Sr2NiRh2 (Cmce) by PBEsol (remark: the magnetic order is undecided) → magnetic moment per atom 0.16 Bohr magnetons per atom
NaPr2RuO6 (P21/c, no. 14) by r2SCAN+rVV10 (remark: 4f moments left out) → magnetic moment per atom 0.00 Bohr magnetons per atom
trirutile Fe2TeO6 by r2SCAN+U → formation energy -1.51 eV atom⁻¹
AgScSe2 (P212121) by r2SCAN → volume 22.3 Å^3/atom
Au2O3 (Fdd2, no. 43), (001)-oriented surface by r2SCAN (remark: may be polar) → surface energy γ 0.96 J/m^2
Er2O2S (P-3m1, no. 164) by HSE06 (remark: 4f moments left out) → magnetic moment per atom 0.00 Bohr magnetons per atom
TiRh8 (I4/mmm, no. 139), (211)-oriented surface by r2SCAN → vacuum work function 4.60 eV
Y2MoO6 (I-42m, no. 121) by HSE06 → computed band-gap energy 4.99 eV
BaFeO3 (Pm-3m, no. 221) by PBEsol → ρ_calc 6.83 g/cm3, E_hull (compound itself excluded from the hull) 99 meV per atom, density of states at the Fermi level 0.22 per eV per atom; vs measured: BaFeO3 (perovskite type): density = 6.303 g/cm³ (X-ray cell volume)
Mn3FeSi4 (R3, no. 146), double counting: fixed, bands: r2scan, kelvin: 600 by r2SCAN+DMFT at 600 K with a fixed double counting → proportion of states on the magnetic ions at the poorer edge of the DMFT band gap, defined as 0 if the gap is absent or set by a broad band 0.00 %, DMFT lasting moment m averaged over the Fe sites 0.28 μB
AgIn2AsSe2 (Cm, no. 8) by derived from the RPA on the volume (on r2SCAN's orbitals) → theoretical density from the RPA equilibrium volume 5.65 g/cm3
Ti6PtIn (Pm-3, no. 200) by r2SCAN → formation energy -0.41 eV atom⁻¹